Computed values

| Crystal | Case | Functional | Remark | Result | experimental value |
|---|---|---|---|---|---|
| interface of ZnxCd1−xSe (x = 0.8125) with ZnSe on GaAs(001) | - | HSE06 with spin–orbit coupling | - | conduction band step from the first layer to the second layer 0.198 eV; valence band step from the second layer to the first layer 0.054 eV; calculated energy gap of the first layer 2.067 eV; calculated energy gap of the second layer 2.318 eV | - |
| bilayer of TaNiTe5 | - | r2SCAN+rVV10 | - | normal stiffness 58.1 GPa/nm; tangential interface stiffness (Kt) 11.7 GPa/nm; vertical distance between the layers' facing surface atoms 2.264 Å | - |
| FeCo(110) (Pm-3m)/Nd2O3(01-11) (P-3m1) stack | - | r2SCAN+rVV10 with HSE06 band edges | this method failed a lab check: a barrier's change between two metals on one substrate; 4f levels left out | electron injection barrier 2.33 eV; hole injection barrier 2.94 eV | - |
| CdGeAs2(110) (I-42d)/ZnSnAs2(110) (I-42d) heterojunction | - | r2SCAN+rVV10 with HSE06 band edges | not checked against measurements | valence band step from the substrate to the film -0.01 eV; conduction band step from the substrate to the film -0.20 eV | - |
| crystalline Ir3Os on an amorphous ZrO2 substrate | - | DFT-r2SCAN | a learned potential made the glass | separated-electrode WF 5.534 eV; unrelaxed interfacial separation energy per unit area 1.639 J m⁻² | - |
| Ir(100) (Fm-3m)/NiSi(001) (Pnma) stack | - | r2SCAN+rVV10 | - | work of separation per unit area 5.13 J m⁻²; closest atomic contact across the interface 2.30 Å; contact potential difference Φ(film) − Φ(substrate) 1.11 eV | - |
| SrMg2As2(0001) (P-3m1)/BaO(100) (Fm-3m) heterojunction | - | r2SCAN+rVV10 with HSE06 band edges | - | valence band step from the substrate to the film 2.07 eV; conduction band step from the substrate to the film 0.70 eV | - |
| Fm-3m Al(100) on Fm-3m CoO(100) | - | r2SCAN+rVV10 | - | closest atomic contact across the interface 1.82 Å; interface dipole Δ 0.55 eV | - |
| Ni2Si(101) (Pnma)/CaSnO3(10-14) (R-3) stack | - | r2SCAN+rVV10 | this method failed a lab check: work of separation | work of separation per unit area 1.69 J m⁻² | - |
| Pm-3n Nb3Pt(100) on Fm-3m TaN(100) | - | r2SCAN+rVV10 | - | work of separation per unit area 3.36 J m⁻²; closest atomic contact across the interface 2.20 Å; contact potential difference Φ(film) − Φ(substrate) 1.49 eV | - |
| Na2Se(110) (Fm-3m)/Ag2O(110) (Pn-3m) stack | - | r2SCAN+rVV10 | - | work of separation per unit area 1.02 J m⁻²; closest atomic contact across the interface 2.48 Å; interface dipole Δ -0.79 eV | - |
| interface of In0.5Al0.5As0.875P0.125 with In0.8125Ga0.1875As0.6875P0.3125 on InP(001) | - | HSE06 with spin–orbit coupling | - | conduction band step from the first layer to the second layer -0.538 eV; valence band step from the second layer to the first layer -0.239 eV; calculated energy gap of the first layer 1.506 eV; calculated energy gap of the second layer 0.728 eV | - |
| amorphous Sr2Y2O5 gate dielectric on GaN | - | r2SCAN with hybrid band edges | a learned potential made the glass; this method failed a lab check: barrier for electrons | conduction band step from the semiconductor to the insulator 1.456 eV | - |
| 4H-SiC(000-1) covered by Co | - | r2SCAN with HSE06 band edges | this method failed its lab check | electron injection barrier 1.54 eV; hole injection barrier 1.59 eV | Co on SiC: Schottky barrier for electrons = 1.4 eV (300 K, n-type, highest reported value) |
| Ti5Si4(001) (P41212)/ZnSiAs2(110) (I-42d) stack | - | r2SCAN+rVV10 | this method failed a lab check: work of separation | work of separation per unit area 1.81 J m⁻² | - |
| P63/mmc Ta3AlC2(0001) on Fm-3m LaH2(111) | - | r2SCAN+rVV10 | - | work of separation per unit area 2.58 J m⁻²; closest atomic contact across the interface 1.87 Å; contact potential difference Φ(film) − Φ(substrate) 2.52 eV | - |
| MoxW1−xSe2 (x = 0.75)/MoSeTe heterobilayer | - | r2SCAN+rVV10 with HSE06 band edges | - | conduction band step from the bottom layer to the top layer -0.292 eV | - |
| FeSi(100) (P213)/Ba2In2O5(100) (Ima2) stack | - | r2SCAN+rVV10 | - | closest atomic contact across the interface 1.67 Å | - |
| Ga2AsP(110) covered by Y2Au | - | r2SCAN with HSE06 band edges | this method failed its lab check | electron injection barrier 0.87 eV; hole injection barrier 0.94 eV | - |
| F-43m YPtSb(100) on Cmc21 Si2N2O(010) | - | r2SCAN+rVV10 | - | work of separation per unit area 1.89 J m⁻²; closest atomic contact across the interface 2.09 Å; interface dipole Δ -0.54 eV | - |
| AlGaN2(0001) covered by TiSe | - | r2SCAN with HSE06 band edges | this method failed its lab check | electron injection barrier 0.78 eV; hole injection barrier 3.40 eV | - |
| GaN(0001) covered by AgZn | - | r2SCAN with HSE06 band edges | this method failed its lab check | electron injection barrier 1.06 eV; hole injection barrier 2.09 eV | - |
| CdSe(000-1) covered by La5Si3 | - | DFT-r2SCAN | - | areal energy density of the interface -2.11 J m⁻² | - |
| 4H-SiC(0001) covered by Zr | - | DFT-r2SCAN | - | areal energy density of the interface -0.12 J m⁻² | - |
| Hf2S(0001) (P63/mmc)/Ta2AlC(0001) (P63/mmc) stack | - | r2SCAN+rVV10 | - | work of separation per unit area 4.47 J m⁻²; closest atomic contact across the interface 2.72 Å; contact potential difference Φ(film) − Φ(substrate) -0.79 eV | - |
| GaS monolayer in contact with Y(10-10) | - | r2SCAN+rVV10 with HSE06 band edges | the sheet didn't stay whole; this method failed a lab check: a barrier's change between two contacts, against spectra | electron injection barrier 1.811 eV; hole injection barrier 1.463 eV | - |
| Pm-3m LaPd3(100) on I41/amd MoB(001) | - | r2SCAN+rVV10 | - | work of separation per unit area 3.65 J m⁻²; closest atomic contact across the interface 2.10 Å; contact potential difference Φ(film) − Φ(substrate) 0.12 eV | - |
| MoS2(0001) (R3m)/ZnSnF6(01-12) (R-3) stack | - | r2SCAN+rVV10 | - | work of separation per unit area 0.19 J m⁻²; closest atomic contact across the interface 2.92 Å; interface dipole Δ -0.18 eV | - |
| film of RuAl(110) on N-terminated TaN(0001) (tungsten carbide type) | - | r2SCAN+rVV10 | - | vertical distance across the interface 1.57 Å | - |
| C(111) (Fd-3m)/Sb2Te3(0001) (R-3m) stack | - | r2SCAN+rVV10 | - | closest atomic contact across the interface 2.46 Å | - |
| 3C-SiC(110) covered by AuCu | - | r2SCAN with HSE06 band edges | this method failed its lab check | electron injection barrier 0.84 eV; hole injection barrier 1.38 eV | - |
| C in place of P at the interface of TiN(001) on InP(001) | 1.43×10¹⁴ per cm² | DFT-HSE06 | an idealized interface; the same calculation in r2SCAN failed its lab check on Si and Ge | energy change on moving the impurity from the main interface site to the P site in the bulk of InP 0.98 eV; energy relative to the main interface site (P site, third atomic layer of InP) 0.00 eV | - |